We ran PBEsol+D3(BJ) on tetragonal Al2InBN4 (space group #111) (+3% biaxial strain parallel to (001)) and found that its energy difference ΔE with respect to the unstrained lattice is 16.87 meV per atom and its ⟨σ∥⟩ (tension positive) is 8.491 GPa.